Computed values

orthorhombic ZnSnN2 [Pca21] by r²SCAN+rVV10 (remark: doubtful: it includes the strain energy of another functional's geometry) → relative energy vs. Pna21 ordering 81.18 meV/atom